Calculated properties

MACE-MPA-0 (machine-learned potential) predicts that the (010) surface plane of Sr₂Bi₂O₂Te₃ [#12] (6.4 Å film) has a surface energy per unit area of 0.55 J m-2.
mBEEF gives a neutral Se-on-Mo antisite (site 1 of 3) in NbMo3S2Se6 [Cm] (24-atom cell, from the pure elements) (remark: doubtful: it includes the strain energy of another functional's geometry) an E_f of 5.47 eV.
HSE06 gives As on the S site (As_S) (site 3 of 5) in MgPb₂Sn₂S₅ [#160] (1 in 15) a calculated energy separation between the highest filled and lowest empty states of 0.000 eV.
TM predicts that N substituting for O in RuO2 [Pa-3] (1 in 32) (remark: doubtful: it includes the strain energy of another functional's geometry) has a substitution energy of 2.67 eV.
GFN1-xTB (tight binding) gives Ti₂V₂C₃ [#12] a volume per atom of 10.0 Å^3/atom.
r2SCAN predicts that substitutional Pd (Pd_Fe) in ferrite (Fe) (12.5% Pd) has a lattice parameter a of 2.907 angstrom, a mean dopant-site bond length (CN = 8) of 2.517 angstrom and a relative variation of the volume per atom of 4.173 %.
r2SCAN gives the (112̄0) surface plane of Li₃CuCl₄ [#160] (7.6 Å film) a surface energy per unit area of 0.23 J m-2.
r2SCAN gives neutral antisite Hf on the Mn sublattice (Hf_Mn) in Hf₄Mn [#87] (25-atom cell, Hf-rich) an E_f of 1.55 eV.
PBEsol predicts that Sb on the P site (Sb_P) (site 3 of 3) in Ca₂AgCu₃P₄ [#115] (25% Sb) has a N(E) within ~0.4 eV of E_F of 0.324 states/eV per atom.
MS-PBEl predicts that Nb substituting for Si in SiN2 [Pa-3] (1 in 16) has a net μ_spin per cell of 0.999 Bohr magnetons and a maximum spin magnetic moment on a single atom of 0.760 Bohr magnetons.
r2SCAN predicts that Zn substituting for Au (next to 6 Al and 3 Sc) in ScAuAl [P-62c] (1 in 12) has a N(E) within ~0.4 eV of E_F of 0.380 states/eV per atom.
HSE06 gives CsRbPbCd₂Se₄ [#8] a D_calc of 5.422 g/cm3, a mean nearest-neighbour distance of 2.903 angstrom, a lattice parameter a of 16.80 angstrom, a b-axis length of 4.438 angstrom, a unit-cell edge length c of 8.388 angstrom and a β (conventional cell) of 108.8 °.
rVV10 gives the (010) surface of HgSbTeI [Cm] (10.6 Å film) an IP of 4.95 eV.
r2SCAN predicts that Hf4SSeTe6 [Pm] has a calculated energy separation between the highest filled and lowest empty states of 0.086 eV.
r2SCAN predicts that Pt substituting for Ni (4-fold site) in Ca2Ni3ZnSi4 [C222] (1 in 9) has a substitution energy of -1.12 eV.
SCAN predicts that In₂Ga₂ZnCuO₈ [#6] (remark: doubtful: it includes the strain energy of another functional's geometry) has a formation energy per atom of -1.74 eV atom⁻¹.
HSE06 predicts that a neutral Ru self-interstitial (Ruᵢ) in ZrRuI₆ [#157] (24-atom cell) has a calculated largest energy gap near the Fermi level of 1.500 eV and a calculated energy separation between the highest filled and lowest empty states of 1.500 eV.
HSE06 gives a neutral Fe vacancy (V_Fe) in MnFe₂Co₃Ni₆ [#10] (24-atom cell) a maximum spin magnetic moment on a single atom of 3.756 Bohr magnetons.
PBEsol gives BaAu₂AlSn [#129] a N(E) within ~0.4 eV of E_F of 0.486 states/eV per atom.
r2SCAN gives Nb on the Fe site (Nb_Fe) in FeGa₃ [#136] (1 in 8) (remark: doubtful) a substitution energy of 1.33 eV.
PBEsol gives a neutral Pd vacancy (V_Pd) (site 4 of 4) in Mg₂TaPd₉ [#123] (24-atom cell, from the pure elements) an E_f of 2.01 eV.
HSE06 gives a neutral As-on-P antisite in Ga4P2AsSb [P-4m2] (32-atom cell, from the pure elements) (remark: doubtful: it includes the strain energy of another functional's geometry) an E_f of 0.04 eV.
HSE06@PBE predicts that a neutral S vacancy (V_S) in antifluorite Li₂S [#225] (48-atom cell) has a calculated largest energy gap near the Fermi level of 2.381 eV and a calculated energy separation between the highest filled and lowest empty states of 1.822 eV.
PET-OMat-S (machine-learned potential) predicts that the (010) surface of Fe5Si [Cmmm] (17.7 Å film) has a surface energy per unit area of 2.76 J m-2.
r2SCAN gives Ti on the Co site (Ti_Co) in Heusler FeCo₂Ge [#225] (1 in 16) (remark: doubtful) a lattice parameter a of 5.725 angstrom, a mean dopant-site bond length (CN = 8) of 2.534 angstrom and a relative variation of the volume per atom of 1.114 %.
BEEF-vdW gives Ta on the Sc site (Ta_Sc) (13-fold site) in Sc₃Ge₂ [#148] (1 in 18) a N(E) within ~0.4 eV of E_F of 0.749 states/eV per atom.
PBEsol predicts that the (11-20) surface of CeAgGe [P63mc] (6.7 Å film) has a magnetization M of 0.27 μB/atom.
HSE06 predicts that the (110) surface plane of Co₄PtNi₈ [#12] (9.6 Å film) has a magnetization M of 1.20 μB/atom.
SevenNet-l3i5 (machine-learned potential) predicts that CsPb₂F₅ [#139] has a formation energy per atom of -2.49 eV atom⁻¹.
HSE06 gives a neutral P vacancy (V_P) (site 1 of 2) in Al₃PAsSb [#1] (48-atom cell, from the pure elements) (remark: doubtful: it includes the strain energy of another functional's geometry) an E_f of 4.37 eV.
HSE06 gives Zn on the Ag site (Zn_Ag) in delafossite AgAlO₂ [#166] (1 in 7) (remark: doubtful: it includes the strain energy of another functional's geometry) a substitution energy of 0.29 eV.
HSE06 predicts that the (010) surface plane of CsNa₂H₂F [#71] (9.2 Å film) has an E_vac − E_CBM of 0.61 eV.